First-principles data

According to r2SCAN, a (111) slab of Co$_{7}$NiSi$_{16}$ (Fm$\bar{3}$m) (remark: on the second side of (111), O next to Si, H to Co) has a kinetic barrier to dissociation of surface-bound H$_{2}$O with the r2SCAN meta-GGA of 0.33 eV, a dissociative adsorption barrier of gas-phase H$_{2}$O (r2SCAN) of 0.05 eV and a r2SCAN transition-state energy for H$_{2}$O dissociation of 0.05 eV.
At the r2SCAN level, a (0001) slab of Bi$_{4}$Pt$_{3}$Te$_{2}$ (P31m) (remark: on the Bi side of (0001), O nearest to Bi, H to Pt) shows a kinetic barrier to dissociation of surface-bound H$_{2}$O with the r2SCAN meta-GGA of 1.42 eV, a dissociative adsorption barrier of gas-phase H$_{2}$O (r2SCAN) of 1.29 eV and a r2SCAN transition-state energy for H$_{2}$O dissociation of 1.294 eV.
At the r2SCAN level, the (11-22) surface of Nb2Co3Ge (P63/mmc) (remark: on (11−22), O next to Nb, H to Co and Nb) shows a kinetic barrier to dissociation of surface-bound H$_{2}$O with the r2SCAN meta-GGA of 0.45 eV and a r2SCAN transition-state energy for H$_{2}$O dissociation of -0.545 eV.
According to r2SCAN, a (101) slab of IrTi (P4/mmm) (remark: on (101), O next to Ti, H to Ir and Ti) has a kinetic barrier to dissociation of surface-bound H$_{2}$O with the r2SCAN meta-GGA of 0.26 eV, an adsorption energy ΔE$_{ads}$ of H$_{2}$O dissociated into neighboring fragments, calculated with r2SCAN of -1.98 eV and a r2SCAN transition-state energy for H$_{2}$O dissociation of -0.759 eV.
According to r2SCAN, a (10$\bar{1}$0) slab of N$_{2}$SiTi$_{3}$ (P6$_{3}$/mmc) (remark: on (10−10), O next to Ti, H to Si and Ti) has a kinetic barrier to dissociation of surface-bound H$_{2}$O with the r2SCAN meta-GGA of 0.57 eV, an adsorption energy ΔE$_{ads}$ of H$_{2}$O dissociated into neighboring fragments, calculated with r2SCAN of -1.20 eV and a r2SCAN transition-state energy for H$_{2}$O dissociation of -0.183 eV.
At the r2SCAN level, a (001) slab of B$_{2}$GeTa$_{4}$W (I4/mcm) (remark: on the Ta side of (001), next to Ta) shows a kinetic barrier to dissociation of surface-bound H$_{2}$O with the r2SCAN meta-GGA of 0.09 eV, an adsorption energy ΔE$_{ads}$ of H$_{2}$O dissociated into neighboring fragments, calculated with r2SCAN of -3.50 eV and a r2SCAN transition-state energy for H$_{2}$O dissociation of -0.889 eV.
According to r2SCAN, the (221) surface of Mg2Pt5Ge (Cmmm) (remark: on (221), O next to Mg, H to Mg and Pt) has a kinetic barrier to dissociation of surface-bound H$_{2}$O with the r2SCAN meta-GGA of 0.82 eV and a r2SCAN transition-state energy for H$_{2}$O dissociation of -0.032 eV.
At the r2SCAN level, a (110) slab of FeSiTa$_{4}$ (P4/mcc) (remark: on the second side of (110), next to Ta) shows a kinetic barrier to dissociation of surface-bound H$_{2}$O with the r2SCAN meta-GGA of 0.18 eV and an adsorption energy ΔE$_{ads}$ of H$_{2}$O dissociated into neighboring fragments, calculated with r2SCAN of -3.47 eV.
According to r2SCAN, the (001) surface of Hf4ZrN5 (I4/m) (remark: on (001), O next to Hf, H to Hf and N) has a kinetic barrier to dissociation of surface-bound H$_{2}$O with the r2SCAN meta-GGA of 0.28 eV and a r2SCAN transition-state energy for H$_{2}$O dissociation of -0.498 eV.
At the r2SCAN level, a (130) slab of GaNTi$_{3}$ (Cmcm) (remark: on (130), next to Ti) shows a kinetic barrier to dissociation of surface-bound H$_{2}$O with the r2SCAN meta-GGA of 0.35 eV, an adsorption energy ΔE$_{ads}$ of H$_{2}$O dissociated into neighboring fragments, calculated with r2SCAN of -2.56 eV and a r2SCAN transition-state energy for H$_{2}$O dissociation of -0.595 eV.
At the r2SCAN level, a (0001) slab of aluminium diboride (P6/mmm) (remark: on (0001), O nearest to Al, H to B) shows a kinetic barrier to dissociation of surface-bound H$_{2}$O with the r2SCAN meta-GGA of 0.71 eV and a r2SCAN transition-state energy for H$_{2}$O dissociation of -0.07 eV.
According to r2SCAN, the (301) surface of Cu8Au (I4/mmm) (remark: on (301), O next to Cu, H to Au and Cu) has a kinetic barrier to dissociation of surface-bound H$_{2}$O with the r2SCAN meta-GGA of 1.07 eV, a dissociative adsorption barrier of gas-phase H$_{2}$O (r2SCAN) of 0.70 eV, an adsorption energy ΔE$_{ads}$ of H$_{2}$O dissociated into neighboring fragments, calculated with r2SCAN of -0.27 eV and a r2SCAN transition-state energy for H$_{2}$O dissociation of 0.698 eV.
According to r2SCAN, a (001) slab of NbTaW (Fmm2) (remark: on the Ta side of (001), next to Ta) has a kinetic barrier to dissociation of surface-bound H$_{2}$O with the r2SCAN meta-GGA of 0.17 eV, an adsorption energy ΔE$_{ads}$ of H$_{2}$O dissociated into neighboring fragments, calculated with r2SCAN of -3.26 eV and a r2SCAN transition-state energy for H$_{2}$O dissociation of -0.488 eV.
According to r2SCAN, the (001) surface of Sr2Cu9Al (Cmmm) (remark: on the SrCu2 side of (001), O next to Cu and Sr, H to Cu) has a kinetic barrier to dissociation of surface-bound H$_{2}$O with the r2SCAN meta-GGA of 0.61 eV and a r2SCAN transition-state energy for H$_{2}$O dissociation of -0.08 eV.
According to r2SCAN, the (10-12) surface of TiVB4 (P6/mmm) (remark: on (10−12), O next to Ti, H to B and Ti) has a kinetic barrier to dissociation of surface-bound H$_{2}$O with the r2SCAN meta-GGA of 0.56 eV, an adsorption energy ΔE$_{ads}$ of H$_{2}$O dissociated into neighboring fragments, calculated with r2SCAN of -1.14 eV and a r2SCAN transition-state energy for H$_{2}$O dissociation of -0.129 eV.
At the r2SCAN level, the (10-10) surface of SrCu2Al3 (P6/mmm) (remark: on the SrAl side of (10−10), O next to Sr, H to Al and Sr) shows a kinetic barrier to dissociation of surface-bound H$_{2}$O with the r2SCAN meta-GGA of 0.20 eV and a r2SCAN transition-state energy for H$_{2}$O dissociation of -0.53 eV.